{"compound": "a single W adatom on one layer of pseudomorphic Ru on W(110)", "method": "DFT (PBEsol)", "remark": "the clean slab's structure differs between functionals; the added element's arrangement is assumed", "minimum adatom–Ru distance at the TS of the lowest-barrier hop [Å]": 2.35, "height above the topmost atom of the clean surface at the saddle point of the lowest-barrier hop [Å]": 1.03, "Bader charge at the transition state of the lowest-barrier hop [e]": 0.42, "adatom spin moment magnitude (Hirshfeld) at the lowest-barrier hopping saddle point [μ_B]": 0.00}
{"compound": "a single Co adatom on Ru(0001) with Cr in a quarter of its top layer", "method": "DFT (PBEsol)", "remark": "the added element's arrangement is assumed", "minimum adatom–Ru distance at the TS of the lowest-barrier hop [Å]": 2.29, "height above the topmost atom of the clean surface at the saddle point of the lowest-barrier hop [Å]": 1.78, "Bader charge at the transition state of the lowest-barrier hop [e]": 0.09, "adatom spin moment magnitude (Hirshfeld) at the lowest-barrier hopping saddle point [μ_B]": 1.93}